Simulation summary

Within r2SCAN+rVV10, CuNi5Zn2 in #139 is found to have a net spin moment of 0.23 μB per atom.